Formula; Space group; System; Method; Remark; Result
HfNI* → HfN* + I* on the Hf/N-terminated HfN(100) surface; -; -; harmonic transition-state theory on r2SCAN+rVV10//rev-vdW-DF2; "the same calculation in rev-vdW-DF2 missed its lab check on barriers; the program warned about an electronic state; the saddle has no imaginary mode on a rigid slab; the saddle is mainly another motion than the bond's breaking"; "log10 of the forward rate constant in s⁻¹ (200 °C) 6.5; log10 of the forward rate constant in s⁻¹ (300 °C) 7.6; log10 of the forward rate constant in s⁻¹ (400 °C) 8.3; log10 of the backward rate constant in s⁻¹ (300 °C, per site at unit coverages) 10.5"
polar Pca2₁ ZrO₂ containing Sb on 18.8% of cation sites together with compensating O-site vacancies on 4.69% of O sites; -; σ = 0, single SQS configuration, Zr₂₆Sb₆O₆₁; DFT-LDA; not checked against measurements; mean optical permittivity 5.85
displacement of 2 H₂O from aqueous [Ru(H₂O)₆]³⁺ by one C₃H₅O₃⁻ anion to form [Ru(C₃H₅O₃)(H₂O)₄]²⁺; -; ligand, in any protonation state: L-lactate; r2SCAN-D4/SMD//B3LYP-D4 with no outer waters; "the same calculation in ωB97M-V/SMD missed its lab check; the method's mean absolute error on like measurements is 8.8 log units"; log10 of the binding constant at 25 °C 15.2
N₂ on clean Ge(100)-p(2×2) with buckled dimers; -; not dissociated, surface concentration 0.78E14 cm-2; r2SCAN+rVV10; -; "net Bader charge on the adsorbate -0.02 e; vacuum level shift on adsorption -0.07 eV"
hydroxyl-terminated α-Al₂O₃(0001), 15.3 bridging OH per nm²; -; reaction O-H* + AlMe2(OiPr) → O-AlMe(OiPr)* + CH4 (first ligand exchange), slab model with a 1.37 nm² lateral cell; transition-state theory on rev-vdW-DF2//r2SCAN+rVV10; r2SCAN+rVV10 missed its lab check on barriers; "log10 of the rate constant of crossing the barrier in s⁻¹ (from the adsorbed state, 100 °C) 3.8; log10 of the rate constant of crossing the barrier in s⁻¹ (from the adsorbed state, 200 °C) 5.6; log10 of the rate constant of crossing the barrier in s⁻¹ (from the adsorbed state, 300 °C) 6.8; log10 of the rate constant of crossing the barrier in s⁻¹ (from the adsorbed state, 400 °C) 7.6"
NiAl; Pm-3m; zirconium diffusing by the vacancy mechanism, substitutional on the Al site, paired with V_Al; optB86b-vdW on r2SCAN geometries; "the same calculation in r2SCAN missed its lab check; an upper bound"; activation energy of diffusion at a fixed vacancy concentration 1.49 eV
dissociation of adsorbed N₂H₄ into adsorbed NH₂NH and H on Mo/N-terminated β-Mo₂N(001); -; -; rev-vdW-DF2; not checked against measurements; reaction energy (each species adsorbed separately) -0.65 eV
ordered inverse spinel Zn₂SnO₄; P4₁22; tin-site silver; r2SCAN meta-GGA; -; "distance from the Ag atom to its nearest neighbour, O (charge +1) 2.03 Å; displacement of the Ag atom from the lattice site (charge +1) 0.06 Å; distance from the Ag atom to its nearest neighbour, O (charge 0) 2.03 Å; displacement of the Ag atom from the lattice site (charge 0) 0.04 Å; distance from the Ag atom to its nearest neighbour, O (charge -1) 2.15 Å; displacement of the Ag atom from the lattice site (charge -1) 0.01 Å"
polar orthorhombic (Pca21) HfO2; -; clamped to the polar phase's (011) plane at -2% biaxial strain, in its own lowest orientation; DFT (PBEsol); not checked against measurements; theoretical band gap 4.37 eV
OH⁻-induced Si–N bond scission at the Si(OH)₂-NH unit of the silicon nitride model ring Si(OH)₂NH(SiH₂NH)₃ in water; -; 1 M etchant, 3 more waters treated explicitly, associative channel; LC-ωPBE-D3(BJ)/SMD//B3LYP-D4; "this method missed its lab check; ωB97M-V's Si-N barriers are far below those from measured etch rates"; "Gibbs energy barrier at 25 °C (largest rise from the reactants or any minimum reached first) 66.2 kJ/mol; log10 of the Eyring rate per bond in s⁻¹ (25 °C, 1 mol/L of etchant) 1.2"
gas-phase DEA reaction BHFCl + e⁻ → BHF⁻ + Cl; -; -; B2GP-PLYP-D3(BJ)//ωB97X-D3(BJ); not checked against measurements; thermochemical threshold energy at 0 K 5.06 eV
MeSO3H adsorbed on TiN(111), with a full layer of O in the places of the next N; -; coverage 1.08 per nm², intact; rev-vdW-DF2; "not checked against measurements; an idealized termination; at best metastable, as a reacted form is lower in r2SCAN+rVV10; a bond of the surface opens"; adsorption energy (negative if bound) -0.80 eV
MoS2; -; recoiling Mo atom, 2H polytype, bonded to 6 S, 150-atom cell at 0 K, at r2SCAN+rVV10's lattice, kicked about 3° off the line of one of its bonds, towards that neighbour, 3° from pointing at a bonded neighbour, 130° from the c axis, on a line that passes 0.1 Å from the S atom 2.4 Å ahead, one trajectory after a recoil of 17.2 eV; r2SCAN molecular dynamics; -; "potential energy over the perfect crystal's (at 67.49 fs) 14.39 eV; potential energy over the perfect crystal's (at 103.96 fs) 13.81 eV; potential energy over the perfect crystal's (at 151.62 fs) 14.47 eV; potential energy over the perfect crystal's (at 231.18 fs) 13.75 eV; potential energy over the perfect crystal's (at 342.65 fs) 12.93 eV"
gaseous RhH3; -; name: rhodium trihydride; binary-encounter-Bethe (BEB) theory on Hartree-Fock orbitals with an ωB97M-V threshold; "not checked against measurements; Hartree-Fock's electronic state may differ from DFT's"; "electron-impact ionization rate coefficient (Maxwellian electrons, kT = 2 eV) 2.4e-16 m³/s; electron-impact ionization rate coefficient (Maxwellian electrons, kT = 3 eV) 1.9e-15 m³/s; electron-impact ionization rate coefficient (Maxwellian electrons, kT = 5 eV) 1.2e-14 m³/s; electron-impact ionization rate coefficient (Maxwellian electrons, kT = 10 eV) 5.7e-14 m³/s"
gas-phase dissociative ionization e⁻ + MoO(OMe) → MoO⁺ + OCH3 + 2 e⁻; -; -; CCSD(T)//ωB97X-D3(BJ); "not checked against measurements; some of this molecule's thresholds have a large triples correction; a ground state's spin is unsure"; thermochemical threshold energy at 0 K 12.04 eV
rutile-structured TiO₂ with 2 lanthanum substituted for titanium and 1 missing oxygen atom per 8 formula units; -; lowest-energy ordering identified, epitaxial (110) film strained biaxially by +2%, P1, parent rutile axes with a ≤ b, single-domain state at T = 0 K, strain held fixed; DFT (PBEsol); "the same calculation in r2SCAN+rVV10 missed its lab check; the rutile cell is partly reconstructed; for one orientation of the dopants; undoped rutile TiO2 comes out much too soft"; "permittivity between fields of ±1 MV/cm (normal to the film) 14.0; polarization induced by 1 MV/cm (normal to the film) 1.15 μC/cm²; energy density stored at 1 MV/cm (normal to the film) 0.57 J/cm³"